BH3 on the fully Si–H terminated Si(111) surface, molecular adsorption, coverage 0.87 nm⁻²; rev-vdW-DF2//r2SCAN+rVV10 (remark: not checked against measurements); adsorption energy relative to ½ B2H6: 0.23 eV